Zn3BeTe4 (P-4m2, No. 115), +1.2% biaxial strain in the (100) plane by r2SCAN → elastic strain energy 2.559 meV/atom, avg. in-plane stress (+ = tension) 1.249 GPa
cadmium(II) telluride (CdTe), +3.38% shear strain between [001] and [110] by PET-MAD-S 1.6+D3(BJ) (machine-learned potential) → elastic strain energy 1.831 meV/atom, shearing stress (τ) 0.558 GPa
ordered Mg0.5Zn0.5O (C2/m, No. 12), -1% uniaxial strain along [010] by MACE-MPA-0+D3(BJ) (machine-learned potential) → elastic strain energy 0.752 meV/atom, axial stress under uniaxial loading (tensile positive) -2.505 GPa
ordered Al0.75In0.25Se (Pm-3m, No. 221), +0.8% uniaxial strain along [110] by r2SCAN → elastic strain energy 0.269 meV/atom, axial stress under uniaxial loading (tensile positive) 0.478 GPa
BiTaNa2O6 (R3, No. 146), +1.6% biaxial strain in the (0001) plane, other dimensions held by PBEsol → elastic strain energy 5.866 meV/atom, avg. in-plane stress (+ = tension) 4.533 GPa
PdSrF6 (Fm-3m, No. 225), +2% biaxial strain in the (001) plane by PET-MAD-S 1.6 (machine-learned potential) → elastic strain energy 6.221 meV/atom, avg. in-plane stress (+ = tension) 2.338 GPa
CuGaSeTe (I212121), +0.8% biaxial strain in the (100) plane by r²SCAN+rVV10+SOC → elastic strain energy 0.771 meV/atom, avg. in-plane stress (+ = tension) 0.631 GPa
ZrHgCu2Se2Te2 (Fmm2, No. 42), -1% biaxial strain in the (100) plane by r2SCAN → elastic strain energy 1.364 meV/atom, avg. in-plane stress (+ = tension) -0.798 GPa
Cu3SbS4 (P-43m), -1.2% uniaxial strain along [111] by HSE06 → elastic strain energy 0.943 meV/atom, axial stress under uniaxial loading (tensile positive) -1.267 GPa
ordered Zn0.5Cd0.25Hg0.25S0.75Se0.25 (Pm, No. 6), +2.4% biaxial strain in the (001) plane by Stillinger-Weber (force field) → elastic strain energy 10.02 meV/atom, avg. in-plane stress (+ = tension) 2.854 GPa
AgCd2AlTe4 (I-42m), -1.5% biaxial strain in the (001) plane by r²SCAN+D3(BJ)-ATM → elastic strain energy 1.997 meV/atom, avg. in-plane stress (+ = tension) -0.666 GPa
AuAgS2 (C2/m, No. 12), -1% uniaxial strain along [100] by HSE06+D3(BJ) → elastic strain energy 0.183 meV/atom, axial stress under uniaxial loading (tensile positive) -0.287 GPa
LiAgNaSb (P63mc, No. 186), +0.5% biaxial strain in the (0001) plane by r2SCAN → elastic strain energy 0.302 meV/atom, avg. in-plane stress (+ = tension) 0.436 GPa
C40 chromium disilicide (P6222, No. 180), -3.6% uniaxial strain along [0001], other dimensions held by MS1 → elastic strain energy 23.50 meV/atom, axial stress under uniaxial loading (tensile positive) -18.88 GPa
AuAg2Pd6Mg3 (C2/m, No. 12), +1.6% biaxial strain in the (001) plane by EAM (force field) (remark: doubtful: it relaxed to a cell whose proportions differ from the given one's by over 8%) → elastic strain energy 4.468 meV/atom, avg. in-plane stress (+ = tension) 2.553 GPa
ordered Mg0.5Hg0.5Se0.75Te0.25 (P3m1, No. 156), +2% biaxial strain in the (0001) plane, other dimensions held by PBEsol → elastic strain energy 7.206 meV/atom, avg. in-plane stress (+ = tension) 1.904 GPa
PbAgBr3 (Pm, No. 6), +1.2% biaxial strain in the (001) plane by PBEsol → elastic strain energy 0.927 meV/atom, avg. in-plane stress (+ = tension) 0.346 GPa
lithium niobate-type magnesium titanium trioxide, +1% uniaxial strain along [11-20] by r2SCAN → elastic strain energy 0.820 meV/atom, axial stress under uniaxial loading (tensile positive) 2.598 GPa
Pb6S5 (C2/m, No. 12), +2% biaxial strain in the (001) plane, other dimensions held by HSE06 → elastic strain energy 6.358 meV/atom, avg. in-plane stress (+ = tension) 1.785 GPa
Sn4Si3C (P3m1, No. 156), +1.5% biaxial strain in the (0001) plane by GFN1-xTB (tight binding) → elastic strain energy 2.508 meV/atom, avg. in-plane stress (+ = tension) 1.250 GPa
Ge5Si2C (P3m1, No. 156), -0.75% uniaxial strain along [11-20] by SevenNet-0 (machine-learned potential) → elastic strain energy 0.179 meV/atom, axial stress under uniaxial loading (tensile positive) -0.394 GPa
CdAuNiSr (R3m, No. 160), +4.5% biaxial strain in the (11-20) plane by PBEsol (remark: doubtful) → elastic strain energy 18.38 meV/atom
MgCaLi2Br4Cl2 (P1, No. 1), +2% uniaxial strain along [010] by r2SCAN → elastic strain energy 1.103 meV/atom, axial stress under uniaxial loading (tensile positive) 0.714 GPa
delafossite CuInO2 (R-3m), -0.5% uniaxial strain along [0001] by PET-MAD-S 1.6+D3(BJ) (machine-learned potential) → elastic strain energy 0.259 meV/atom, axial stress under uniaxial loading (tensile positive) -1.224 GPa